compound  space group  case  method  density of states N(E) averaged over approximately EF ± 0.4 eV [states/eV per atom]
Sc4ZrCu  P4/mmm, #123  neutral antisite Sc on the Cu sublattice (Sc_Cu), cell size N_atoms = 24  BLYP  1.556